DFT results

Formula	Space group	System	Method	Remark	Result
MgYAu₂	P6₃/mmc	Ag_Mg, 1 in 8	r2SCAN meta-GGA	-	substitutional energy 0.72 eV
ZrTiSe₂Te₂	Pm	two-dimensional (2D) nanosheet, 2 layers	HSE06+D3(BJ)	-	electronic DOS in a window of about ±0.2 eV centered on the Fermi energy 0.115 states/eV per atom
Sc2CuGe2	C2/m	(010) surface, 6.0 Å film	HSE06 hybrid DFT	-	computed band gap 0.00 eV
(0 1 0)-oriented Cd₂ZnS₃ surface	Pmn2₁	12.1 Å film	HSE03	-	computed smallest valence-to-conduction band gap at the same k-point 2.476 eV
MnGeCl₄	C2/m	two-dimensional (2D) nanosheet, 1 layer	HSE06 hybrid DFT	-	VBM depth below vacuum 7.39 eV
AgCu₆	Immm	-	r2SCAN meta-GGA	-	computed band gap 0.00 eV
GaAl₅P₄As₂	P3m1	Zn_Al (site 1 of 5), 5% Zn	HSE06 hybrid DFT	doubtful	net spin magnetic moment per cell 0.000 μB; largest local magnetic moment (spin contribution) 0.000 μB
IrIn₃	Cmcm	Hg_In (3-fold site), 1 in 18	r2SCAN meta-GGA	-	substitutional energy 0.56 eV
In₃AlGaPAs₄	C2	-	HSE06 hybrid DFT	-	volume per atom 25.4 Å3/atom
(11-20)-oriented Hf₄SnC₂Se surface	P-6m2	6.7 Å film	HSE06 hybrid DFT	doubtful: it includes the strain energy of another functional's geometry	surface energy per unit area 2.22 J m⁻²
Nb₃Se₄	P6₃/m	Co_Nb, 1 in 12	SOGGA	-	electronic DOS in a window of about ±0.4 eV centered on the Fermi energy 0.443 states/eV per atom; spin polarisation near the Fermi level -9.51 %; net spin magnetic moment per cell 1.285 μB; largest local magnetic moment (spin contribution) 1.208 μB
Ta5Pd	Cmmm	-	optPBE-vdW	-	computed band gap 0.00 eV
InAl₇As₇Sb	Cm	P_As (site 1 of 7), 1 in 21	HSE06 hybrid DFT	doubtful: it includes the strain energy of another functional's geometry	substitutional energy -0.08 eV
(11-20)-oriented Ti₃Pt₂NiGe₃ surface	P3m1	6.2 Å film	DFT-LDA	doubtful: it includes the strain energy of another functional's geometry	surface energy per unit area 2.44 J m⁻²
Li2Bi2ZrO4Se2	I4/mmm	-	r2SCAN meta-GGA	-	cell parameter a 3.806 Å; unit cell dimension c 23.63 Å; mass per unit volume 7.228 g/cc; average distance from each atom to its closest neighbor 2.358 Å; average distance d_avg from Li to the 8 nearest atoms 2.592 Å
(1 0 0)-oriented CaBiS₂Cl surface	C2/m	13.2 Å film	r2SCAN meta-GGA	-	VBM depth below vacuum 5.64 eV
(0 1 0)-oriented LaY₅As₆ surface	C2/m	6.2 Å film	r2SCAN meta-GGA	-	average distance from each atom to its closest neighbor 2.892 Å; vertical distance between the film's topmost and bottommost nuclei 4.360 Å; shortest nearest-neighbor distance 2.830 Å
(0 1 0)-oriented copper germanium telluride surface	Imm2	12.6 Å film	r²SCAN+SOC	doubtful: it includes the strain energy of another functional's geometry	surface energy per unit area 0.33 J m⁻²
HfZrTa2Se8	C2/m	-	r2SCAN meta-GGA	doubtful: it includes the strain energy of another functional's geometry	enthalpy of formation -1.21 eV atom⁻¹
GeSi₁₅	R3	P_Si (site 5 of 7), 1 in 30	HSE06 hybrid DFT	-	electronic DOS in a window of about ±0.4 eV centered on the Fermi energy 0.165 states/eV per atom
(11-20)-oriented TaNbN surface	P-3m1	9.3 Å film	HSE06 hybrid DFT	-	computed band gap 0.00 eV
Na₃HCl₂	P-3m1	-	HSE06 hybrid DFT	-	computed band gap 5.12 eV
(1 0 0)-oriented Ti₄TaN₄ surface	I4/m	6.6 Å film	r2SCAN meta-GGA	-	work function φ 2.89 eV
(10-11)-oriented V₇Fe₆ surface	R-3m	8.0 Å film	r2SCAN meta-GGA	doubtful	electronic DOS in a window of about ±0.2 eV centered on the Fermi energy 0.918 states/eV per atom; spin polarisation near the Fermi level 2.51 %; largest local magnetic moment (spin contribution) 3.097 μB
In₄Se₃S	Pmm2	neutral Liᵢ, 32-atom cell	r²SCAN+D3(BJ)	-	displacement d_max of the most displaced host atom 0.190 Å
(0 0 1)-oriented RhNbO₄ surface	P2/c	10.2 Å film	DFT (PBEsol)	-	surface energy per unit area 1.53 J m⁻²
cadmium bromide	-	Zn_Cd in a sheet, 1 in 12	HSE06 hybrid DFT	-	cell parameter a 4.012 Å; vertical height h between the lowest and highest atoms 3.108 Å; avg. dopant–NN distance (6 neighbors) 2.657 Å; per-atom area change ΔA/A0 -1.060 %
Sr₂Cu₃Se₂O₂	I4/mmm	neutral Cuᵢ, 36-atom cell, from the pure elements	DFT (PBEsol)	doubtful: a missing or small moment may come from starting with too little spin, or none	E_f 1.47 eV
KSr₂RuO₅	Immm	-	MACE-MPA-0 (machine-learned potential)	not the ground state; without LO-TO splitting	highest-frequency Γ mode without LO–TO splitting 577 1/cm
(1 0 0)-oriented SrRh₂SiAs surface	I4mm	6.2 Å film	DFT (PBEsol)	-	work function φ 3.82 eV
Pd₂AgZn	P4/mmm	-	DFT (PBEsol)	-	bulk modulus B 159 GPa
(1 0 0)-oriented potassium perruthenate surface	I4₁/a	8.5 Å film	DFT (PBEsol)	-	work function φ 4.95 eV